Task: estimate the r2SCAN result for Zr5N2 (space group C2/m).
Answer: atomic volume 17.3 Å³ per atom

Q: What does r2SCAN give for a (01-12)-oriented Sc2Ni3Be surface (space group R-3m) (no spin)?
A: The specific surface energy is 1.83 J m⁻².

Q: What does HSE06 give for ordered SrZr0.25Ti0.75O3 (space group I4mm)?
A: The density is 5.18 g/cm3 and the formation energy ΔEcp relative to the most competing phases is 21 meV/atom.

Q: What does r2SCAN give for a (111)-oriented arsenic(V) sulfide surface (space group Fdd2) (remark: may be polar)?
A: The specific surface energy is 0.20 J m⁻².

Task: estimate the Boltzmann transport with scattering in proportion to the density of states (r2SCAN's bands fitted to HSE06's, with spin-orbit coupling) result for ordered ZnSe0.75S0.25 (space group P-43m) (temperature: 600, bands: hse06, doping: 19).
Answer: S (ne = 10¹⁹ cm⁻³, T = 600 K, τ⁻¹ ∝ DOS) -117 uV/K and thermoelectric power for 10¹⁹ holes/cm³ at 600 K in the DOS scattering model 340 uV/K

Q: What does r2SCAN+rVV10 give for quartz (silicon dioxide) (space group P3221)?
A: The κL along the highest-κ direction at room temperature (r2SCAN, BTE) is 12.19 W/(m·K).

Q: What does Boltzmann equation in the hybrid HSE06, with Hg's mass set to 65.4 give for HgZn2Se3 (space group Cc) (temperature: 300, mass of: Hg, mass: 65.4)?
A: The coherence fraction κC/κL at room temperature (HSE06 phonon BTE, one element's mass changed) is 4.23 %, the Γ_4ph/Γ_total of heat-carrying modes (300 K, BTE, HSE06, modified mass for one element) is 22.5 %, the κL-weighted median phonon MFP at room temperature (HSE06 BTE, one element's atomic mass modified) is 106.2 nm, the lattice thermal conductivity along the a axis at room temperature from the Boltzmann transport equation using HSE06, with the mass of one element altered is 4.85 W/(m·K), the lattice thermal conductivity along the b axis at room temperature from the Boltzmann transport equation in HSE06 with the atomic mass of one element changed is 4.38 W/(m·K) and the c-axis κL at room temperature (HSE06, phonon BTE, one element's mass modified) is 4.70 W/(m·K).

Task: estimate the r2SCAN with the gap of HSE06, with independent particles result for CuScSnS3 (space group Pnma).
Answer: maximum principal index of refraction at λ = 1310 nm 3.27

Task: estimate the r2SCAN result for a (100)-oriented A15 Nb3Ir surface.
Answer: specific surface energy 2.76 J m⁻²

Experiment gives BaZnF4 (Cmc21) a refractive index of 1.507 (at 1060 nm, middle principal value).
Q: What does r2SCAN, of the electrons alone, at long wavelengths give for barium zinc fluoride (space group Cmc21)?
A: The double refraction is 0.031 and the refractive index is 1.559.

Q: What does a calculation of effective masses (r2SCAN on HSE06+D3's structure, without spin-orbit coupling) give for Ga2Se5 (space group C2/c) (remark: or more)?
A: The hole effective mass in the heaviest direction is 50 m₀.

Q: What does r2SCAN give for Na3BP2 (space group P21/c)?
A: The aa component of the lattice thermal conductivity tensor at room temperature (BTE with r2SCAN force constants) is 0.93 W/(m·K), the κ_lat,b (300 K, BTE, r2SCAN) is 0.87 W/(m·K), the κL,c(300 K) from DFT (r2SCAN) + phonon BTE is 1.18 W/(m·K), the r2SCAN BTE mean free path Λ50 at 50% thermal conductivity accumulation at room temperature is 9.2 nm, the mean κ_lat at room temperature with no phonon–isotope scattering (r2SCAN phonon BTE) is 1.00 W/(m·K) and the Γ_4ph/Γ_total of heat-carrying phonons at room temperature (r2SCAN, BTE) is 22.8 %.

Task: estimate the r2SCAN+rVV10 result for a (0001)-oriented h-boron nitride surface (space group P63/mmc).
Answer: ionization potential (IP) 6.09 eV

Task: estimate the r2SCAN+rVV10 result for MgPb2Bi2 (space group Cmc21).
Answer: bulk modulus 31 GPa

Task: estimate the Meep, on r2SCAN with the gap of HSE06 result for Li3VCl6 (space group C2).
Answer: 193 nm extinction ratio as a wire-grid polarizer 8.0 dB and 193 nm transmittance as a wire-grid polarizer 61 %

Q: What does r2SCAN+DMFT at 600 K with a fixed double counting give for Fe5Ga2Si (space group C2/m) (double counting: fixed, bands: r2scan, kelvin: 600)?
A: The relative change in resistivity for a tenfold reduction in the assumed scattering rate is 7 % and the electronic thermal conductivity κe in the paramagnetic state at 600 K from DMFT is 11.7 W/(m·K).

Q: What does r2SCAN give for La2Ni5B4 (space group C2/m)?
A: The bulk modulus is 147 GPa.

Q: What does r2SCAN give for HoScOs (space group Pnma) (remark: 4f moments left out)?
A: The net magnetization is 0.00 μB/atom.

Q: What does strained cells' levels (r2SCAN, without spin-orbit coupling) give for Rb2Zn5As4 (space group Cmcm)?
A: The CBM deformation potential E_def is 3.7 eV.

Task: estimate the r2SCAN+U result for LiNiSnO4 (space group Imma).
Answer: E_form -1.67 eV per atom

Q: What does phonons at Γ and the response to a field (r2SCAN) give for beryllium diphosphide (space group C2/c)?
A: The DC dielectric constant specified in the AMSET settings is 9.3 and the effective energy of the polar optical phonons is 71 meV.

Q: What does r2SCAN give for Nd3ZnO (space group Cmcm)?
A: The plasma energy ħω_p (r2SCAN) is 2.76 eV, the r2SCAN resistivity of a square wire of width 8 nm at room temperature is 98.5 μΩ·cm, the electrical resistivity due to phonon scattering at 77 K, calculated with Ziman's formula and the r2SCAN functional is 18.23 μΩ·cm, the Drude relaxation time at room temperature (r2SCAN) is 7.0 fs, the phonon-limited TCR at room temperature is 0.349 % per K and the resistivity anisotropy ρ_max/ρ_min (r2SCAN) is 1.20.

Task: estimate the r2SCAN result for CuMn4GaS8 (space group F-43m).
Answer: net magnetization 1.14 μB/atom

Q: What does r2SCAN give for SrZn2O3 (space group Cmc21)?
A: The density is 5.21 g/cm3, the formation energy ΔEcp relative to the most competing phases is 23 meV/atom and the E_coh per atom is 4.28 eV per atom.

Q: What does Boltzmann equation in r2SCAN+U+rVV10 give for pseudobrookite-type Sc2TiO5 (temperature: 300)?
A: The average κL at room temperature (r2SCAN+U+vdW) is 10.8 W/(m·K), the r2SCAN+U BTE phonon thermal conductivity κph in the direction of poorest heat conduction at room temperature is 9.21 W/(m·K), the lattice thermal conductivity anisotropy κ_max/κ_min at room temperature (r2SCAN+U, BTE) is 1.31, the mean relative phonon linewidth at room temperature (BTE, r2SCAN+U) is 2.24 % and the proportion of κ_lat due to intermode phonon tunnelling at room temperature (Boltzmann transport, r²SCAN+U) is 6.18 %.

Task: estimate the HSE06 result for CeTh3O8 (space group R-3m) (temperature: 300).
Answer: lattice thermal conductivity along the c axis at room temperature (BTE, HSE06) 8.93 W/(m·K)

Task: estimate the the Boltzmann equation for a metal (on r2SCAN's electron-phonon coupling, with PBEsol's spin-orbit correction) result for antiperovskite Y3SnC.
Answer: electron MFP at room temperature 7.0 nm, phonon-limited electrical resistivity at room temperature 33.42 μΩ·cm, electrical resistivity of a square nanowire 8 nm wide at room temperature (r2SCAN, with any SOC correction) 69.1 μΩ·cm, Drude relaxation time at room temperature (r2SCAN, with any spin-orbit correction) 14.9 fs, resistivity along the most resistive direction divided by that along the least resistive (r²SCAN, any spin-orbit correction included) 1.00 and electrical resistivity due to phonon scattering at room temperature in the direction of highest conductivity (r²SCAN plus any spin-orbit coupling correction) 33.42 μΩ·cm

Q: What does r2SCAN give for Sr2Rh5B4 (space group Fmmm)?
A: The E_form is -0.64 eV per atom.

Task: estimate the a photodiode's simulation (drift-diffusion, with HSE06's gap and AMSET on r2SCAN's bands) result for LaPtI (space group P213) (wavelength: 530, thickness: 600, diameter: 10, bias: 0.5, gap: HSE06, bands: semilocal).
Answer: QE (λ = 530 nm) 0.00 % and product of 3 dB bandwidth and QE 0.00 GHz

Q: What does r2SCAN give for a (11-2)-oriented Nb2NiAs surface (space group P21/m) (no spin)?
A: The specific surface energy is 1.77 J m⁻².

Q: What does HSE06 give for M-dysprosium tantalate?
A: The E_form is -3.40 eV per atom.

Task: estimate the r2SCAN result for HfN (space group P-6m2).
Answer: √⟨v_F²⟩ 1.85 10⁵ m/s, unscreened plasma frequency along a 0.50 eV, plasma frequency along the b axis 0.50 eV and plasma frequency along the c axis 0.90 eV